Calculated properties

Mg3TiNi4(110) surface [P4/mmm], film thickness 4.2 Å by r2SCAN meta-GGA -> surface energy 1.34 J m⁻²
BaAu3Si(11-20) surface [R3m], film thickness 6.8 Å by PET-OMAD-S (machine-learned potential) (remark: doubtful: the cells may differ in a second way, such as a distortion that only some of them made, so their differences needn't come from the stated change) -> surface energy 0.80 J m⁻²
SrZnOTe(11-20) surface [P63mc], film thickness 4.2 Å by N12 (remark: doubtful: it includes the strain energy of another functional's geometry) -> surface energy 0.33 J m⁻²
Ti3MoRh2 [P4/mmm], (110) surface, 6.6 Å film by r2SCAN meta-GGA -> surface energy 2.29 J m⁻²